Computed values

When AlB₃N₄ (space group #44) (P = 4 GPa) is calculated with r2SCAN+D3(BJ)-ATM (remark: doubtful), the hole mass (harmonic mean over directions) is 1.136 m_e.
When ordered SnSe₀.₂₅Te₀.₇₅ (space group #123) (ε_biax = -1.5% in the (001) plane) is calculated with r²SCAN, the volume is 30.1 Å³ per atom.